crystal & symmetry & method & remark & energy of mixing ΔE$_{mix}$ (reference states: HfTaSi and HfWSi, both in space group P4/nmm) [meV per atom] \\
\hline
Hf$_{2}$Si$_{2}$TaW & #115 & RPA@r2SCAN & doubtful: the cell and its end members may not have kept one structure & -33.42 \\